Simulation summary

crystal, system, theory, remark, result
180°-twisted (antiparallel) PtS₂ bilayer whose stacking slides from AbC AcB to AbC BaC, "under -4% biaxial strain, stacking listed bottom to top, anions in uppercase", optB86b-vdW, not checked against measurements; this method probably binds layers somewhat too strongly, E_b 22.58 meV Å⁻²; potential energy barrier for sliding one layer over the other 18.40 meV per unit cell; activation energy per unit area for layer sliding 1.835 meV Å⁻²
WF₆ on a GaN(0001) slab with 75% as many F as top Ga atoms, "undissociated, 0.95 molecules/nm²", r2SCAN+rVV10, the slab has an unscreened polarization field; a bond of the surface opens, "Q_Bader(adsorbate), net -0.04 e; adsorption-induced vacuum level shift -0.53 eV"